Computed values

N2O(ads) → NO(ads) + N(ads) on Ru(0001) with 1.3 nm⁻² of preadsorbed hexafluoroacetylacetonate (1.59 nm² cell, hfac: hexafluoroacetylacetonate) was studied in RPBE//rev-vdW-DF2 (remark: the clean surface's cell may differ in width), where its energy of the transition state less that on the clean surface, both relative to the gas equals 0.12 eV.
Within r²SCAN+rVV10//rev-vdW-DF2, the dissociation of adsorbed AlH3(N(CH3)3) into adsorbed AlH3 and adsorbed N(CH3)3 on Mo(110) with 5.3 Br nm⁻² preadsorbed (simulation cell of 1.12 nm² in the surface plane) (remark: the same calculation in rev-vdW-DF2 missed its lab check on clean surfaces' barriers; the layer rearranges into a higher form than its reference, and a lower one may exist; the clean surface was searched harder than the layer; only an estimate, as no saddle converged) is found to have an energy of the transition state less that on the clean surface, both relative to the gas of 1.15 eV.
the reaction CH3CH2I* → CH2CH2I* + H* on Rh(111) precovered with 1.9 acac per nm² (1.57 nm² cell, acac: acetylacetonate) was studied in optB88-vdW//rev-vdW-DF2 (remark: the same calculation in rev-vdW-DF2 missed its lab check on clean surfaces' barriers; the clean surface's cell may differ in width), where its energy of the transition state less that on the clean surface, both relative to the gas equals 0.96 eV.